Computed values

| formula | space group | system | theory | remark | result |
|---|---|---|---|---|---|
| SnGeCSi5 | P222 | - | r²SCAN-L | - | near-Fermi-level density of states (DOS, window half-width ≈ 0.4 eV) 0.152 states/eV per atom |
| BaSnZnSb2 | Cc | - | EV93 | - | near-Fermi-level density of states (DOS, window half-width ≈ 0.4 eV) 0.136 states/eV per atom |
| Mg2Ta4Se3S5 | Pm | - | PET-MAD-S 1.6+D3(BJ) (machine-learned potential) | - | incompressibility 83 GPa |
| Co2NbTe3 | No. 11 | neutral vacant Co site (9-fold site), vs. pure elements, 24 atoms/cell | DFT (r2SCAN) | doubtful: it includes the strain energy of another functional's geometry | formation enthalpy 0.3 eV |
| Cs2KI3 | P-3m1 | (10-10) surface, 13.6 Å film | DFT (PBEsol) | - | surface energy γ 0.2 J/m2 |
| AgAsLi2S4 | No. 121 | (100) surface, 5.5 Å thick film | GAM | - | E_vac − E_CBM 3.7 eV |
| Ag4SnSe5 | I4/m | neutral Se-on-Ag antisite, 40-atom cell | DFT (PBEsol) | - | near-Fermi-level density of states (DOS, window half-width ≈ 0.4 eV) 0.451 states/eV per atom |
| Rh5Sr2Zn5 | No. 47 | neutral interstitial B, supercell size: 24 atoms | DFT (r2SCAN) | - | near-Fermi-level density of states (DOS, window half-width ≈ 0.4 eV) 0.492 states/eV per atom |
| Mo4SSe2Te5 | Cm | neutral Mo vacancy (site 3 of 4), 24-atom cell, from the pure elements | SCAN | doubtful: it includes the strain energy of another functional's geometry | formation enthalpy 3.5 eV |
| YPtSi | Pnma | Lu substituting for Y, 1 in 8 | MVS | - | near-Fermi-level density of states (DOS, window half-width ≈ 0.4 eV) 0.365 states/eV per atom |
| cristobalite-like GeSe2 | I-42d | Re substituting for Ge, 1 in 10 | DFT (PBEsol) | doubtful | ΔV_atom/V_atom -1.269 % |
| PtS4Se4Sn3 | No. 6 | - | HSE06+D3(BJ) | - | calculated maximum gap around the Fermi energy 1.350 eV; calculated energy gap between occupied and unoccupied states 1.350 eV |
| Y2Sc3 | I4/mmm | (110) surface, 9.5 Å film | PET-OMAD-S (machine-learned potential) | - | surface energy γ 0.9 J/m2 |
| CrB-type YGe | Cmcm | (100) surface, 8.5 Å film | optPBE-vdW | - | near-Fermi-level density of states (DOS, window half-width ≈ 0.2 eV) 0.904 states/eV per atom |
| CsPdRbSe2 | No. 44 | (100) surface, 7.6 Å thick film | HISS | - | calculated min. direct gap 1.472 eV |
| CoCu2Al8 | C2/m | (001) surface, 5.0 Å film | hybrid DFT (HSE06) | - | calculated bandgap energy 0.0 eV |